DFT results

formula, symmetry, functional, remark, energy of mixing from Ag2GaBO4 and Cu2GaBO4 in the I-4 structure [meV/atom]
CuAgGaBO4, "I-4, No. 82", r2SCAN meta-GGA, doubtful: the cell and its end members may not have kept one structure, 7.506